With HSE06+D3, we obtain for Bi4As2Se3 [P-3m1] an E_form of -0.2 eV atom⁻¹.

Calculations on Sr6ZrO8 [Fm-3m] with a symmetry test for polarity (on r2SCAN's structure) yield an ideal switching field of 0 MV/cm.

Calculations on strontium zinc oxide [Pnma] with PBE0 yield an E_form of -2.2 eV atom⁻¹.

With r2SCAN+rVV10, we obtain for Ga(SH)S [Pca21] a crystal density of 3.00 g/cc, a decomposition energy (negative if stable) of 12 meV atom⁻¹ and an E_coh of 3.43 eV atom⁻¹.

With GLLB-SC, we obtain for titanium(IV) carbonate [Pa-3] a calculated offset of the lowest direct bandgap above the fundamental bandgap with the GLLB-SC functional of 0.00 eV.

Calculations on Cs3KEu4Mo8O32 [P1] with HSE06 yield a calculated band-gap energy of 3.2 eV.

With r2SCAN+rVV10, we obtain for ZnSiF6 [R-3] an electron density-of-states effective mass of 0.57 mₑ, a valence-band DOS effective mass of 10.69 mₑ, an effective electron mass mn* in the direction of lowest mass of 0.54 mₑ, a m*e along the heaviest axis of 0.59 mₑ, an energy separation between the CBM and the opposite-spin conduction band edge of 0.00 eV and a minimum splitting between the top two valence bands near the VBM of 0.07 eV.

Calculations on the (110) surface of Tl2HgSnSe4 [I-42m] with r2SCAN+rVV10 (remark: about 1.0 eV more on a face of like energy) yield a semilocal EA of 3.59 eV and a VBM depth below vacuum (semi-local functional) of 4.40 eV.

With RPBE, we obtain for the Mo15Se19(10-14) surface [R-3c] a RPBE adsorption energy of H of 0.39 eV, an energy of adsorption of OH (GGA-RPBE) of 0.25 eV and a ΔE(*H) − ΔE(*OH) (GGA-RPBE) of 0.14 eV.

Calculations on Li5Ni5Sn2O12 [C2] with HSE06 yield a largest atomic magnetic moment of 1.69 μB, a Js of 0.00 T and an energy of the lowest non-ferromagnetic order relative to the ferromagnetic state of -24 meV per magnetic atom.

With r2SCAN+rVV10, we obtain for TlGeI3 [Pnma] a crystal density of 6.09 g/cc, a decomposition energy (negative if stable) of -3 meV atom⁻¹ and an E_coh of 2.64 eV atom⁻¹.

Calculations on Pd2Ag [I4/mmm] with r2SCAN yield a crystal density of 11.35 g/cc, a decomposition energy (negative if stable) of 12 meV atom⁻¹, an E_coh of 3.73 eV atom⁻¹ and an electronic DOS g(EF) of 0.74 per eV per atom.